| Formula | Case | Theory | Remark | Adiabatic electron affinity (AEA) [eV] |
|---|---|---|---|---|
| gaseous Fe(acac)3 | name: tris(acetylacetonato)iron | ωB97M-V//ωB97X-D3(BJ) | - | 1.98 |
| gaseous TaO(OH) | name: hydroxooxotantalum | PBE0-D3(BJ)//ωB97X-D3(BJ) | not checked against measurements; lacks much of the ion's spin-orbit lowering | 1.13 |